DFT results

Calculations on Er(ClO₄)₃·H₂O (P1̄) with r2SCAN meta-GGA yield an effective hole mass 18° away from the [11̄0] direction of 42 m_e.
Calculations on BaCuF₇Mg (P2₁/c) with r2SCAN meta-GGA yield a per-atom electron population of the occupied Ba(5p) states of 6.0, a normalized first moment of the occupied Ba 5p projected density of states about the VBM of -8.59 eV, a per-atom electron population of the occupied Cu(3d) states of 8.7, a normalized first moment of the occupied Cu 3d projected density of states about the VBM of -3.36 eV, a per-atom electron population of the occupied F(2p) states of 5.7 and a normalized first moment of the occupied F 2p projected density of states about the VBM of -1.94 eV.
With r2SCAN meta-GGA, we obtain for Al₂GeSc (P4/mmm) a modulus of the aluminum nuclear quadrupole coupling e²Qq/h of 5.92 MHz, a highest zero-field quadrupole resonance frequency of the Al nuclei of 1.68 MHz, an electric field gradient Vzz at Ge of 12.9 ×10²¹ V/m², an asymmetry parameter of the electric field gradient at Ge of 0.00, a modulus of the germanium nuclear quadrupole coupling e²Qq/h of 60.9 MHz and a highest zero-field quadrupole resonance frequency of the Ge nuclei of 10.1 MHz.
With r2SCAN meta-GGA, we obtain for CoNi₂Ta (P4/mmm) a shear modulus G of 125 GPa, an elastic modulus of 322 GPa, a ν of 0.29, a crystallographic density Dx of 12.5 g/cm^3, a bulk modulus −V(∂P/∂V) of 252 GPa and a universal anisotropy index A^U of 0.35.
Calculations on FeP₂Ta (Pnma) with r2SCAN meta-GGA yield a net magnetization of 0.5 μB/atom.
Calculations on CaNb₁₀O₁₈ (Pc) with r2SCAN meta-GGA yield an electron effective mass for density of states calculations of 1.2 m_e, a CB effective density of states at 300 K of 3.2e+19 cm⁻³, an energy of the next conduction band above the lowest one of 0.38 eV, an effective mass (holes) of 2.5 m_e, a hole DOS mass mdh of 2.3 m_e and a VB effective density of states at 300 K of 8.9e+19 cm⁻³.
Calculations on alpha-GaLi₅O₄ with r²SCAN shifted to the HSE06 gap yield a refractive index in the long-wavelength limit of 1.66, an electronic contribution to the dielectric constant of 2.75, a 589 nm refractive index of 1.68, a long-wavelength birefringence of 0.015, a birefringence value (Δn) at λ = 589 nm of 0.016 and an Abbe coefficient of 46.
Calculations on Y2Ni9In (Cmmm) with r2SCAN meta-GGA yield an average QTAIM charge of Y of 1.72 e, an average QTAIM charge of Ni of -0.40 e and an average QTAIM charge of In of 0.12 e.
With r2SCAN meta-GGA, we obtain for F₉SrTl₃Zn₂ (P3̄m1) a formation energy from the elements of -2.6 eV per atom.
With r²SCAN+rVV10, we obtain for BaSrMgTe3 (Pnma) an electron effective mass for density of states calculations of 0.43 m_e, a CB effective density of states at 300 K of 7.1e+18 cm⁻³, an energy of the next conduction band above the lowest one of 0.14 eV, an effective mass (holes) of 1.0 m_e, a hole DOS mass mdh of 1.1 m_e and a VB effective density of states at 300 K of 2.9e+19 cm⁻³.
Calculations on CoO₆Pr₂Pt (P2₁/c) with r²SCAN+U yield a mh at 16° to the (001) plane normal of 1.4 m_e, a hole effective mass along [010] of 2.7 m_e and a hole effective mass at 16 degrees from the crystallographic a direction of 3.1 m_e.
With r²SCAN + SOC, we obtain for ordered Ba₁.₅Ca₀.₅PCl (Cm) a spin-splitting energy ΔE (VB) of 0.00 meV and a conduction-band spin splitting of 0.00 meV.
Calculations on ordered LaNiAs₀.₅P₀.₅ (P6̄m2) with r2SCAN meta-GGA yield an average interband ε₂ between 800 and 2500 nm of 16.
With r2SCAN meta-GGA, we obtain for GeMgNi₂ (P6₃/mmc) a volume of 14 A^3/atom.
Calculations on BrPb₂Sb (R3̄m) with r²SCAN+rVV10 yield a mean Bader atomic volume of lead of 29.3 Å3, a mean Bader atomic volume of antimony of 37.8 Å3 and a mean Bader atomic volume of bromine of 35.9 Å3.
Calculations on Ba₃Cu₂F₂O₄ (I4/mmm) with r²SCAN+U yield an average QTAIM charge of Ba of 1.58 e, an average QTAIM charge of Cu of 1.05 e, an average QTAIM charge of O of -1.28 e and an average QTAIM charge of F of -0.87 e.